Formula, Case, Theory, Remark, Outward kinetic energy left to the Mg once it has escaped (estimated after a recoil of 16.2 eV) [eV], Outward kinetic energy left to the Mg once it has escaped (estimated after a recoil of 17.59 eV) [eV]
(100) face of MgO with no adsorbed species, "recoil ejection of Mg from the surface, PKA: Mg, 5 Mg-O bonds to the surface, depth 0.04 Å below the highest atom, polar angle 25° from the outward normal, random unblocked azimuth, 1.41 nm² cell, 0 K", r2SCAN molecular dynamics, not checked against measurements, 0.35, 2.07